With DFT (r2SCAN), we obtain for Au7 Zn1 [#225] a volume of 17.1 Å³ per atom.
Calculations on Cs1 H6 In1 Li1 Rb1 [#156] (+0.8% (0001) biaxial strain) with DFT (r2SCAN) yield a volume of 17.4 Å³ per atom.
Calculations on Al2Se5 [I4/m] (-0.5% biaxial strain in the (001) plane) with DFT-PBEsol yield a volume of 23.4 Å³ per atom.
Calculations on Li1 N1 O1 Ti1 [#187] with PET-MAD-S 1.6 (machine-learned potential) yield a volume of 10.0 Å³ per atom.
With MACE-MPA-0 (machine-learned potential), we obtain for Ga1 In1 O4 Zn1 [#160] (-1% (11-20) biaxial strain) a volume of 12.1 Å³ per atom.
Calculations on S2 Sb3 Sc1 Se2 Te2 [#8] with r2SCAN+D3(BJ) yield a volume of 27.2 Å³ per atom.
With r2SCAN+SOC, we obtain for TaPt4 [I4/m] a volume of 15.5 Å³ per atom.
With DFT (r2SCAN), we obtain for rock-salt MgSe [Fm-3m] a volume of 20.4 Å³ per atom.